DFT results

monoclinic ZrO2, Fe_Zr, 1 × 10^20 defects per cm^3, each with charge -1 and 5 unpaired electrons, no phonon scattering by free carriers by HSE06 (partly with r2SCAN force constants) + T-matrix and Boltzmann transport (remark: the same calculation in r2SCAN missed its lab check on dopants that give free carriers; leaves out scattering by the defect's spin or reorientation; the host's anharmonic force constants fit less well than usual) => avg. phonon-defect scattering rate (ΔM only, f = 1.5 THz) 0.070 ns⁻¹, avg. phonon-defect scattering rate (ΔM only, f = 2 THz) 0.22 ns⁻¹, avg. phonon-defect scattering rate (ΔM only, f = 3 THz) 1.4 ns⁻¹, avg. phonon-defect scattering rate (ΔM only, f = 4 THz) 5.0 ns⁻¹, avg. phonon-defect scattering rate (ΔM only, f = 6 THz) 21 ns⁻¹, avg. phonon-defect scattering rate (ΔM only, f = 8 THz) 22 ns⁻¹
ZnInGaO4 in R3m, no. 160, Re_In, ordered structure, charge state +1, 3 unpaired electrons, free-carrier scattering neglected, defect concentration 1 × 10²⁰ cm⁻³ by PBEsol (partly with r2SCAN force constants) + T-matrix and Boltzmann transport (remark: the same calculation in r2SCAN missed its lab check on dopants that give free carriers; leaves out scattering by the defect's spin or reorientation; the real, disordered material conducts heat much less well) => avg. phonon-defect scattering rate (ΔM only, f = 0.5 THz) 0.0070 ns⁻¹, avg. phonon-defect scattering rate (ΔM only, f = 1 THz) 0.12 ns⁻¹, avg. phonon-defect scattering rate (ΔM only, f = 1.5 THz) 0.85 ns⁻¹, avg. phonon-defect scattering rate (ΔM only, f = 2 THz) 12 ns⁻¹, avg. phonon-defect scattering rate (ΔM only, f = 3 THz) 16 ns⁻¹, avg. phonon-defect scattering rate (ΔM only, f = 4 THz) 22 ns⁻¹
wurtzite AlN in P63mc, no. 186, Ni_Al, 1 × 10^20 defects per cm^3, each with charge -1 and 2 unpaired electrons, no phonon scattering by free carriers by r2SCAN + T-matrix and Boltzmann transport (remark: this method missed its lab check on dopants that give free carriers; leaves out scattering by the defect's spin or reorientation) => avg. phonon-defect scattering rate (ΔM only, f = 2 THz) 0.18 ns⁻¹, avg. phonon-defect scattering rate (ΔM only, f = 3 THz) 1.1 ns⁻¹, avg. phonon-defect scattering rate (ΔM only, f = 4 THz) 4.7 ns⁻¹, avg. phonon-defect scattering rate (ΔM only, f = 6 THz) 70 ns⁻¹, avg. phonon-defect scattering rate (ΔM only, f = 8 THz) 55 ns⁻¹, avg. phonon-defect scattering rate (ΔM only, f = 12 THz) 44 ns⁻¹
cubic diamond (C), Re_C, 1 × 10^20 defects per cm^3, each with charge +1 and 2 unpaired electrons, no phonon scattering by free carriers by PBEsol (partly with r2SCAN force constants) + T-matrix and Boltzmann transport (remark: the same calculation in r2SCAN missed its lab check on dopants that give free carriers; leaves out scattering by the defect's spin or reorientation; from a small supercell, whose images affect the defect strongly) => avg. phonon-defect scattering rate (ΔM only, f = 4 THz) 31 ns⁻¹, avg. phonon-defect scattering rate (ΔM only, f = 6 THz) 1500 ns⁻¹, avg. phonon-defect scattering rate (ΔM only, f = 8 THz) 210 ns⁻¹, avg. phonon-defect scattering rate (ΔM only, f = 12 THz) 71 ns⁻¹, avg. phonon-defect scattering rate (ΔM only, f = 16 THz) 54 ns⁻¹, avg. phonon-defect scattering rate (ΔM only, f = 24 THz) 80 ns⁻¹
wurtzite ZnO, K on the Zn site, defect charge -1, concentration 1e20 cm⁻³, carrier-phonon scattering not included by HSE06 (partly with r2SCAN force constants) + T-matrix and Boltzmann transport (remark: the same calculation in r2SCAN missed its lab check on dopants that give free carriers) => avg. phonon-defect scattering rate (ΔM only, f = 1.5 THz) 0.12 ns⁻¹, avg. phonon-defect scattering rate (ΔM only, f = 2 THz) 0.40 ns⁻¹, avg. phonon-defect scattering rate (ΔM only, f = 3 THz) 3.7 ns⁻¹, avg. phonon-defect scattering rate (ΔM only, f = 4 THz) 12 ns⁻¹
3C-SiC in F-43m, Ti on C's site, charge +1, 1 unpaired electron, Ti relaxed off the site, like an interstitial beside a vacancy, no free-carrier scattering, 1e20 defects/cm³ by HSE06 (partly with r2SCAN force constants) + T-matrix and Boltzmann transport (remark: the same calculation in r2SCAN missed its lab check on dopants that give free carriers; leaves out scattering by the defect's spin or reorientation; from a small supercell, whose images affect the defect strongly) => avg. phonon-defect scattering rate (ΔM only, f = 2 THz) 0.12 ns⁻¹, avg. phonon-defect scattering rate (ΔM only, f = 3 THz) 0.69 ns⁻¹, avg. phonon-defect scattering rate (ΔM only, f = 4 THz) 2.8 ns⁻¹, avg. phonon-defect scattering rate (ΔM only, f = 6 THz) 31 ns⁻¹, avg. phonon-defect scattering rate (ΔM only, f = 8 THz) 99 ns⁻¹, avg. phonon-defect scattering rate (ΔM only, f = 12 THz) 37 ns⁻¹